{"compound": "CuAl5S8", "space_group": "F-43m", "method": "DFT (r2SCAN)", "linear pressure coefficient of Eg [meV/GPa]": 8.8, "calculated band gap volume deformation potential [eV]": -0.86, "calculated derivative of the smallest direct gap with respect to ln V [eV]": -0.93, "bulk modulus of elasticity [GPa]": 97.8}
{"compound": "AgGaP₂O₇", "space_group": "P2₁/c", "method": "DFT (r2SCAN)", "linear pressure coefficient of Eg [meV/GPa]": 0.1, "calculated band gap volume deformation potential [eV]": -0.01, "calculated derivative of the smallest direct gap with respect to ln V [eV]": -0.01, "bulk modulus of elasticity [GPa]": 69.5}
{"compound": "murdochite-type Mg₆MnO₈", "method": "r2SCAN+U", "linear pressure coefficient of Eg [meV/GPa]": 13.3, "calculated band gap volume deformation potential [eV]": -2.02, "calculated derivative of the smallest direct gap with respect to ln V [eV]": -2.41, "volume dependence of the magnetic moment, ∂ln m/∂ln V": 0.22, "bulk modulus of elasticity [GPa]": 152}
{"compound": "Ca₂ZnAsN", "space_group": "P2₁/m", "method": "DFT (r2SCAN)", "linear pressure coefficient of Eg [meV/GPa]": -13.7, "calculated band gap volume deformation potential [eV]": 0.87, "calculated derivative of the smallest direct gap with respect to ln V [eV]": -4.29, "bulk modulus of elasticity [GPa]": 63.4}
{"compound": "cobalt tin sulfide (Co₄SnS₈)", "space_group": "F-43m", "method": "DFT (r2SCAN)", "linear pressure coefficient of Eg [meV/GPa]": 1.4, "calculated band gap volume deformation potential [eV]": -0.12, "calculated derivative of the smallest direct gap with respect to ln V [eV]": -1.18, "bulk modulus of elasticity [GPa]": 82.0}
{"compound": "aluminum oxide (Al₂O₃)", "space_group": "C2/c", "experiment": "Al2O3 (phase not stated): bulk modulus 251.2 GPa (adiabatic)", "method": "DFT (r2SCAN)", "linear pressure coefficient of Eg [meV/GPa]": 47.8, "calculated band gap volume deformation potential [eV]": -10.3, "bulk modulus of elasticity [GPa]": 216}
{"compound": "Nb₂FeNiSn₂ intermetallic", "space_group": "I-42d", "method": "DFT (r2SCAN)", "linear pressure coefficient of Eg [meV/GPa]": 2.8, "calculated band gap volume deformation potential [eV]": -0.47, "calculated derivative of the smallest direct gap with respect to ln V [eV]": -0.59, "bulk modulus of elasticity [GPa]": 164}
{"compound": "HgAsP", "space_group": "P1", "method": "DFT (r2SCAN)", "linear pressure coefficient of Eg [meV/GPa]": -168, "calculated band gap volume deformation potential [eV]": 5.26, "calculated derivative of the smallest direct gap with respect to ln V [eV]": 4.28, "bulk modulus of elasticity [GPa]": 31.3}
{"compound": "SrCaMnTiO₆", "space_group": "P2₁", "method": "r2SCAN+U", "linear pressure coefficient of Eg [meV/GPa]": 33.6, "calculated band gap volume deformation potential [eV]": -6.40, "calculated derivative of the smallest direct gap with respect to ln V [eV]": -6.40, "volume dependence of the magnetic moment, ∂ln m/∂ln V": 0.46, "bulk modulus of elasticity [GPa]": 191}
{"compound": "Sr3GeO5", "space_group": "I4/mcm", "method": "DFT (r2SCAN)", "linear pressure coefficient of Eg [meV/GPa]": 39.3, "calculated band gap volume deformation potential [eV]": -3.43, "calculated derivative of the smallest direct gap with respect to ln V [eV]": -3.43, "bulk modulus of elasticity [GPa]": 87.2}
{"compound": "Na3H5Se4O16", "space_group": "P-1", "method": "DFT (r2SCAN)", "linear pressure coefficient of Eg [meV/GPa]": 32.9, "calculated band gap volume deformation potential [eV]": -0.77, "calculated derivative of the smallest direct gap with respect to ln V [eV]": -0.86, "bulk modulus of elasticity [GPa]": 23.5}
{"compound": "La₂Co₂O₃Se₂", "space_group": "I4/mmm", "method": "DFT (r2SCAN)", "linear pressure coefficient of Eg [meV/GPa]": -15.9, "calculated band gap volume deformation potential [eV]": 1.30, "calculated derivative of the smallest direct gap with respect to ln V [eV]": 1.23, "volume dependence of the magnetic moment, ∂ln m/∂ln V": 0.13, "bulk modulus of elasticity [GPa]": 81.9}
{"compound": "RbCuFe(PO4)2", "space_group": "P21/c", "method": "r2SCAN+U", "linear pressure coefficient of Eg [meV/GPa]": -0.3, "calculated band gap volume deformation potential [eV]": 0.02, "calculated derivative of the smallest direct gap with respect to ln V [eV]": 0.10, "volume dependence of the magnetic moment, ∂ln m/∂ln V": 0.03, "bulk modulus of elasticity [GPa]": 77.8}
{"compound": "Cs2CoI4", "space_group": "Pnma", "method": "r2SCAN+U+rVV10", "linear pressure coefficient of Eg [meV/GPa]": -118, "calculated band gap volume deformation potential [eV]": 1.41, "calculated derivative of the smallest direct gap with respect to ln V [eV]": 1.41, "volume dependence of the magnetic moment, ∂ln m/∂ln V": 0.03, "bulk modulus of elasticity [GPa]": 12.0}
{"compound": "zirconium vanadium oxide (ZrVO₄)", "space_group": "I4₁md", "method": "r2SCAN+U", "linear pressure coefficient of Eg [meV/GPa]": -7.9, "calculated band gap volume deformation potential [eV]": 1.70, "calculated derivative of the smallest direct gap with respect to ln V [eV]": 1.46, "volume dependence of the magnetic moment, ∂ln m/∂ln V": 0.41, "bulk modulus of elasticity [GPa]": 214}
{"compound": "CrTi(PO₄)₂", "space_group": "P1", "method": "r2SCAN+U", "linear pressure coefficient of Eg [meV/GPa]": -3.7, "calculated band gap volume deformation potential [eV]": 0.49, "volume dependence of the magnetic moment, ∂ln m/∂ln V": 0.18, "bulk modulus of elasticity [GPa]": 133}
{"compound": "CaCu2O3", "space_group": "Pmmn", "method": "DFT (r2SCAN)", "linear pressure coefficient of Eg [meV/GPa]": 3.3, "calculated band gap volume deformation potential [eV]": -0.21, "calculated derivative of the smallest direct gap with respect to ln V [eV]": -0.34, "volume dependence of the magnetic moment, ∂ln m/∂ln V": -0.02, "bulk modulus of elasticity [GPa]": 64.2}
{"compound": "lanthanum nickel manganese oxide (La₂NiMnO₆)", "space_group": "C2/m", "method": "r2SCAN+U", "linear pressure coefficient of Eg [meV/GPa]": 9.5, "calculated band gap volume deformation potential [eV]": -1.68, "calculated derivative of the smallest direct gap with respect to ln V [eV]": -2.06, "volume dependence of the magnetic moment, ∂ln m/∂ln V": 0.22, "bulk modulus of elasticity [GPa]": 177}
{"compound": "monoclinic Li2ZrO3", "space_group": "C2/c", "method": "DFT (r2SCAN)", "linear pressure coefficient of Eg [meV/GPa]": -11.8, "calculated band gap volume deformation potential [eV]": 1.13, "calculated derivative of the smallest direct gap with respect to ln V [eV]": 0.25, "bulk modulus of elasticity [GPa]": 95.3}
{"compound": "K₂ZnP₂O₇", "space_group": "P4₂/mnm", "method": "DFT (r2SCAN)", "linear pressure coefficient of Eg [meV/GPa]": 96.5, "calculated band gap volume deformation potential [eV]": -4.93, "calculated derivative of the smallest direct gap with respect to ln V [eV]": -4.93, "bulk modulus of elasticity [GPa]": 51.1}
{"compound": "Na2Fe(SO4)2·4H2O", "space_group": "P21/c", "method": "r2SCAN+U", "linear pressure coefficient of Eg [meV/GPa]": -28.2, "calculated band gap volume deformation potential [eV]": 1.04, "calculated derivative of the smallest direct gap with respect to ln V [eV]": 1.01, "volume dependence of the magnetic moment, ∂ln m/∂ln V": -0.01, "bulk modulus of elasticity [GPa]": 36.9}
{"compound": "NiCr₂GeO₆", "space_group": "R3", "method": "r2SCAN+U", "linear pressure coefficient of Eg [meV/GPa]": 14.0, "calculated band gap volume deformation potential [eV]": -3.17, "calculated derivative of the smallest direct gap with respect to ln V [eV]": -3.17, "volume dependence of the magnetic moment, ∂ln m/∂ln V": 0.23, "bulk modulus of elasticity [GPa]": 226}
{"compound": "HoMnO3", "space_group": "P63cm", "method": "r2SCAN+U", "remark": "4f levels left out; 4f moments left out", "linear pressure coefficient of Eg [meV/GPa]": 10.6, "calculated band gap volume deformation potential [eV]": -1.80, "calculated derivative of the smallest direct gap with respect to ln V [eV]": -1.80, "volume dependence of the magnetic moment, ∂ln m/∂ln V": 0.30, "bulk modulus of elasticity [GPa]": 169}
{"compound": "silver hafnium telluride (Ag₂HfTe₃)", "space_group": "P2₁/m", "method": "r2SCAN+rVV10", "linear pressure coefficient of Eg [meV/GPa]": -51.7, "calculated band gap volume deformation potential [eV]": 1.08, "calculated derivative of the smallest direct gap with respect to ln V [eV]": 1.16, "bulk modulus of elasticity [GPa]": 20.9}